## the reaction SiI3CH3* → CH3* + SiI3* on Si-terminated TiSi(210) (axes b < c < a)
rev-vdW-DF2 results
remark: not checked against measurements; an adsorbate has partly split
reaction energy (each species adsorbed separately): 0.08 eV

## dissociation step *CHCHC → *CHC + *CH on the (211) facet of Rh
RPBE//rev-vdW-DF2 results
remark: not checked against measurements
reaction energy (each species adsorbed separately): -0.22 eV

## the reaction CoH(PF3)2* → Co(PF3)2* + H* on Si-terminated CoSi2(111)
r2SCAN+rVV10//rev-vdW-DF2 results
remark: this method puts whole depositions too far uphill
reaction energy (each species adsorbed separately): -0.39 eV

## surface reaction CH2CHO(ads) + O(ads) → CH2CO(ads) + OH(ads) on Mo(110)
rev-vdW-DF2 results
remark: not checked against measurements
reaction energy (each species adsorbed separately): 0.84 eV

## surface reaction CHCHCHCHCHC(a) → CHCHCHC(a) + C2H2(a) over Al-terminated TiAl(110) (γ phase)
RPBE//rev-vdW-DF2 results
remark: not checked against measurements
reaction energy (each species adsorbed separately): -0.52 eV

## Ta(CH3)3* → Ta(CH3)2* + CH3* on Si-terminated TaSi2(10-12)
rev-vdW-DF2 results
remark: this method puts whole depositions too far uphill; the surface itself rearranges
reaction energy (each species adsorbed separately): -0.53 eV

## Al(CH3)3* → Al(CH3)2* + CH3* on Al-terminated RuAl(100)
rev-vdW-DF2 results
remark: this method puts whole depositions too far uphill
reaction energy (each species adsorbed separately): 0.43 eV

## dissociation of adsorbed CH4 into adsorbed CH3 and H on Si/Ti-terminated C54 TiSi2(131) (a < b < c setting)
r2SCAN+rVV10//rev-vdW-DF2 results
remark: not checked against measurements
reaction energy (each species adsorbed separately): 0.35 eV